Task: estimate the r2SCAN+SOC result for the (100) surface of orthorhombic V2MoB4 (Immm, orthorhombic) (6.0 Å thick film) (remark: doubtful: it includes the strain energy of another functional's geometry).
Answer: surface energy 3.57 J/m2